Na2Mg(CO3)2 [R-3]
functional: DFT-PBE
C33: 87.4 GPa
C44: 18.5 GPa
C66: 59.1 GPa

Ag7PbP3S12 [#14]
functional: vdW-DF-cx
unit-cell edge length a: 10.712 Å
lattice parameter b: 9.689 Å
c-axis lattice parameter: 21.086 Å
crystallographic angle β: 118.80 °

Rb2Zn3(SeO3)4 [P21/c]
functional: r2SCANh
calculated direct gap E_g^dir: 5.48 eV

scheelite LiGdF4
functional: DFT (LDA)
incompressibility: 93 GPa
experiment: bulk modulus = 76 GPa (Birch-Murnaghan fit)